With AM05, we obtain for RuPtRhAl [F-43m] (remark: doubtful: the average over energy may be far from the value at the Fermi level itself, and can even change the other way) a density of states within about 0.2 eV of the Fermi level of 1.448 states/eV per atom.
With PBEsol, we obtain for Sr2Ni2As2N [C2/m] (+2% uniaxial strain along [001]) a density of states within about 0.2 eV of the Fermi level of 0.612 states/eV per atom, an energy relative to the unstrained cell of 2.428 meV/atom and a uniaxial stress, positive in tension of 2.037 GPa.